a Ge dangling bond (backed by two Ge and one O) near the interface of Al2O3 on Ge(001) (0.9 Å into the Ge from interface 1, the upper (001) face of Ge against Al2O3, total charge 0, reaction: Ge• + HF → Ge-F + H) was studied in HSE06 (remark: one path at one site in one model; the released atom ends up bonded, not free; not checked against measurements), where its ETS − E(DB⁰) − E(HF, gas) equals 0.68 eV.